(0 0 1) BiSn4PTe4 surface in I4/m by r²SCAN → E_vac − E_VBM 4.44 eV
NiPt4S5 in P42/mmc, temperature: 300 by Boltzmann equation in r2SCAN → avg. lattice thermal conductivity (LTC) at 300 K with the r2SCAN meta-GGA 35.7 W/(m·K), lattice thermal conductivity along the least conductive direction at 300 K (BTE, r2SCAN) 13.74 W/(m·K), κL,max/κL,min at 300 K (r2SCAN, BTE) 3.40, average phonon broadening relative to mode frequency at 300 K from the BTE with the r2SCAN functional 0.30 %, relative coherence contribution to the lattice thermal conductivity at 300 K (BTE, r2SCAN) 1.00 %
Ge2N3H in P-3, temperature: 300 by Boltzmann equation in r2SCAN → mean relative phonon linewidth at 300 K (r2SCAN) 20.6 %
Li2YAlS4 in I-42m by r²SCAN → magnetic moment per atom 0.00 Bohr magnetons per atom